DFT-r2SCAN predicts that the (001) surface of CaPbO3 [Pnma] (11.3 Å film) has an ionization energy of 6.24 eV.
rMS-RPBEl gives BiSrBaAt(11-20) [R3m] (film thickness 5.0 Å) an ionization energy of 3.42 eV.
DFT-HSE06 predicts that the (1 1 0) facet of sodium aluminum selenide NaAlSe2 [I-42d] (film thickness 11.7 Å) has an ionization energy of 6.20 eV.
DFT (LDA) predicts that a two-dimensional (2D) nanosheet of cadmium manganese bromide CdMn2Br6 [P-31m] (1-layer-thick film) has an ionization energy of 6.11 eV.
DFT-r2SCAN predicts that ordered GeS0.4Se0.2Te0.4(0 1 0) [Cm] (film thickness 5.9 Å) has an ionization energy of 4.89 eV.
HISS predicts that a two-dimensional (2D) nanosheet of digallium pentatelluride [C2/m] (1-layer-thick film) has an ionization energy of 5.46 eV.
HISS gives ordered In0.5Ga0.5S0.5Se0.5(1 0 0) [Pmn2_1] (film thickness 3.9 Å) an ionization energy of 6.25 eV.
MS1 predicts that GeSiN2O(0 1 0) [Cc] (film thickness 8.5 Å) has an ionization energy of 6.65 eV.
DFT-PBEsol predicts that the (0 0 1) facet of barium phosphide Ba5P4 [Cmce] (film thickness 16.7 Å) (remark: doubtful: this method may have relaxed the cell to another structure than the given one) has an ionization energy of 2.11 eV.
DFT-HSE06 predicts that a (110)-oriented film of aluminum selenide (approximately 7 Å thick) has an ionization energy of 6.83 eV.
BLYP predicts that the (100) surface of Cd4HgSSe4 [Imm2] (8.6 Å film) has an ionization energy of 5.47 eV.
DFT-HSE06 gives strontium peroxide(0 1 0) [C2/c] (film thickness 7.6 Å) an ionization energy of 4.56 eV.
DFT-HSE06 gives a (110)-oriented film of ordered InP0.5Sb0.5 (thickness ~9 Å, As replacing the outermost P atoms) an ionization energy of 5.12 eV.
HSE03 predicts that K2CsAsO4(1 0 0) [I-42m] (film thickness 6.4 Å) has an ionization energy of 5.13 eV.
rev-vdW-DF2 gives a two-dimensional (2D) nanosheet of platinum palladium sulfide Pt3PdS8 [R-3m] (N = 2 layers) an ionization energy of 6.12 eV.
SOGGA gives a neutral tellurium-on-platinum antisite defect in a sheet of PtTeCl2 (periodic cell with 32 atoms) an ionization energy of 6.59 eV.